Calculated properties

At the r²SCAN level, interstitial F at the (110) twin boundary in MnP-type NiSi (one solute atom per 0.68 nm²) (remark: not checked against measurements; the fracture surfaces are metastable) shows a Rice-Wang change in the work of separation per solute atom (negative if embrittling) (solute left where the cleavage finds it) of -3.59 eV, a change in the work of separation per area (solute left where the cleavage finds it) of -0.85 J/m² and a free-surface segregation energy from an interstitial site in bulk NiSi (negative if bound) (solute left where the cleavage finds it) of -4.45 eV.